Formula & Space group & Case & Theory & Average nearest-neighbor distance around Ba (CN = 11) [angstrom] & Average nearest-neighbor distance around Eu (CN = 11) [angstrom] \\
\hline
monoclinic Bi$_{2}$EuSrBa & No. 10 & 1/1 SL & DFT (PBEsol) & 3.833 & 3.789 \\